{"compound": "Na2LiBN2", "space_group": "P42/mnm", "method": "r²SCAN", "net magnetic moment [μB/atom]": 0.00}